r2SCAN+SOC gives cubic NbCr3C4 (Pm-3m, No. 221) a density of states within about 0.4 eV of the Fermi level of 0.549 states/eV per atom, a largest spin moment on one atom of 2.427 μB and a largest orbital moment on one atom, in size of 0.029 μB.

DFT-r2SCAN gives Ta2AlGaB2 (Pm) a density of states within about 0.4 eV of the Fermi level of 0.330 states/eV per atom, a highest zone-centre vibration of the computed cell of 824.6 cm⁻¹ and an energy of mixing from TaAlB and TaGaB in the Cmcm structure of -4.468 meV/atom.

optB86b-vdW predicts that Zr3Zn2Sn (P4/mmm) has a density of states within about 0.4 eV of the Fermi level of 0.789 states/eV per atom.

mBEEF gives monoclinic TaNb2C2 (C2/m, No. 12) a density of states within about 0.4 eV of the Fermi level of 0.373 states/eV per atom.

r2SCAN+SOC gives orthorhombic WGe5C6 (C222, No. 21) (at p = 3 GPa) a density of states within about 0.4 eV of the Fermi level of 0.305 states/eV per atom.

DFT (LDA) predicts that tetragonal Y6Cu2AlIn3 (I4mm, No. 107) has a density of states within about 0.4 eV of the Fermi level of 0.729 states/eV per atom.

DFT-r2SCAN gives tetragonal Hf3NbRu2Zn2 (I4mm, No. 107) a density of states within about 0.4 eV of the Fermi level of 0.638 states/eV per atom, a highest zone-centre vibration of the computed cell of 219.3 cm⁻¹ and an energy of mixing from Hf2RuZn and Nb2RuZn in the P4/mmm structure of 23.47 meV/atom.

WC gives monoclinic PdAg5 (P2/m, No. 10) a density of states within about 0.4 eV of the Fermi level of 0.277 states/eV per atom.

SG4 gives HfZrCr2Mo2 (Imm2) a density of states within about 0.4 eV of the Fermi level of 0.717 states/eV per atom and an energy of mixing from HfZrCr4 and HfZrMo4 in the F-43m structure of 20.31 meV/atom.

DFT-r2SCAN gives MoW2Ru9 (P-3m1) a density of states within about 0.4 eV of the Fermi level of 0.867 states/eV per atom.

DFT-HSE06 gives trigonal Mo2RuAl9 (P312, No. 149) a density of states within about 0.4 eV of the Fermi level of 0.275 states/eV per atom.

DFT (LDA) predicts that monoclinic Ta5Mo (P2/m, No. 10) has a density of states within about 0.4 eV of the Fermi level of 1.128 states/eV per atom.

r2SCAN+SOC gives Hg3Ga3Sb2AsTe3 (Cm) a density of states within about 0.4 eV of the Fermi level of 0.041 states/eV per atom.

rev-vdW-DF2 gives Pd2CuAgSn8 (I4/mmm) a density of states within about 0.4 eV of the Fermi level of 0.460 states/eV per atom and a highest zone-centre vibration of the computed cell of 141.8 cm⁻¹.

DFT-HSE06 predicts that tetragonal Mg5CdZn4Sn2 (I4/mmm, No. 139) (+2.4% equibiaxial strain in (001), other strain components zero) has a density of states within about 0.4 eV of the Fermi level of 0.318 states/eV per atom.

TM gives monoclinic Nb2S3O (Pm, No. 6) a density of states within about 0.4 eV of the Fermi level of 0.486 states/eV per atom.